DFT results

Crystal  Space group  Case  Method  Remark  Result
Al2CuNi  Fm-3m, no. 225  zinc atom occupying an aluminum lattice site, 1 in every 16 substituted  HSE  -  DOS within ~0.4 eV of E_F 0.193 states/eV per atom
Au2Cu2Sn  P4/mbm, no. 127  antimony atom occupying a tin lattice site, 1 in every 6 substituted  r²SCAN  -  DOS within ~0.4 eV of E_F 0.261 states/eV per atom
A15 PdTi3  -  platinum atom occupying a palladium lattice site, 1 in every 8 substituted  HSEsol  -  DOS within ~0.4 eV of E_F 0.852 states/eV per atom
Nb2AlC MAX phase  P63/mmc  Sn substituting for Al, 25% Sn  GGA-PBEsol  -  DOS within ~0.4 eV of E_F 0.414 states/eV per atom
D019 Ir3Mo  -  rhodium atom occupying a molybdenum lattice site, 1 in every 6 substituted  DFT-LDA  -  DOS within ~0.4 eV of E_F 0.778 states/eV per atom
Al2NiO4  I41/amd, no. 141  palladium atom occupying an aluminum lattice site, 1 in every 8 substituted  r²SCAN  -  DOS within ~0.4 eV of E_F 0.103 states/eV per atom; degree of spin polarisation around E_F -97.83 %; net spin magnetic moment per cell 7 μ_B; largest on-site spin moment 1.686 μ_B
Au6Ba2PdSi  R-3m, no. 166  -  HSE  -  DOS within ~0.4 eV of E_F 0.340 states/eV per atom
C4NbSi3  Pm, no. 6  phosphorus atom occupying a carbon lattice site (site 1 of 8), 1 in every 16 substituted  mBEEF  -  DOS within ~0.4 eV of E_F 0.181 states/eV per atom
WSnS4  Cm  Ta substituting for W, 1 in 6  rev-vdW-DF2  -  DOS within ~0.4 eV of E_F 0.401 states/eV per atom
Sc3Ru3Ge2Si  P-62m  neutral Sc-on-Ru antisite, 27-atom cell  OFR2  -  DOS within ~0.4 eV of E_F 0.401 states/eV per atom
BNi2RhSc  P4/mmm, no. 123  -  HSE12  -  DOS within ~0.4 eV of E_F 0.399 states/eV per atom
CGaTa2 MAX phase  P63/mmc, no. 194  lead atom occupying a gallium lattice site, 1 in every 8 substituted  DFT-LDA  -  DOS within ~0.4 eV of E_F 0.386 states/eV per atom
AsCeNi  P-6m2, no. 187  aluminum atom occupying an arsenic lattice site, 1 in every 8 substituted  r²SCAN  doubtful: the cells may be in different spin or electronic states, so their differences needn't come from the stated change  DOS within ~0.4 eV of E_F 0.908 states/eV per atom; degree of spin polarisation around E_F 58.97 %; net spin magnetic moment per cell 8.332 μ_B; largest on-site spin moment 0.864 μ_B
Ga2IrRuSr  I-4m2, no. 119  -  HSE  -  DOS within ~0.4 eV of E_F 0.565 states/eV per atom
GeNi2PY  I4mm, no. 107  arsenic atom occupying a germanium lattice site, 1 in every 5 substituted  DFT-LDA  -  DOS within ~0.4 eV of E_F 0.480 states/eV per atom
Ca2PSb2Sc2  I4/mmm, no. 139  -  DFT-LDA  -  DOS within ~0.4 eV of E_F 0.674 states/eV per atom
TaRhP  P31m  neutral Rh-on-P antisite (9-fold site), 27-atom cell  HSE  doubtful: the average over energy may be far from the value at the Fermi level itself, and can even change the other way  DOS within ~0.4 eV of E_F 0.310 states/eV per atom
Rh6VZr  P4/mmm, no. 123  neutral missing zirconium atom, 32-atom simulation cell  HISS  -  DOS within ~0.4 eV of E_F 0.579 states/eV per atom
Ni5Ta  F-43m, no. 216  -  HSE  -  DOS within ~0.4 eV of E_F 0.467 states/eV per atom
Mn4Pb3Sc4Si  I4mm, no. 107  -  HSE  -  DOS within ~0.4 eV of E_F 0.325 states/eV per atom; degree of spin polarisation around E_F -41.82 %; largest on-site spin moment 4.278 μ_B; alloy formation enthalpy from the P4/nmm parent compounds ScMnPb and ScMnSi 34.54 meV atom⁻¹
N6Ti4VZr  P1, no. 1  -  r²SCAN  -  DOS within ~0.4 eV of E_F 0.431 states/eV per atom
Hf2NiP  P21/m, no. 11  -  optB88-vdW  -  DOS within ~0.4 eV of E_F 0.660 states/eV per atom
AuCo3Sb12  R-3, no. 148  neutral missing antimony atom (next to 2 Co), 32-atom simulation cell  r2SCAN+rVV10  -  DOS within ~0.4 eV of E_F 0.340 states/eV per atom
C2N2NbTa3  P-6m2, no. 187  -  GGA-PBEsol  -  DOS within ~0.4 eV of E_F 0.497 states/eV per atom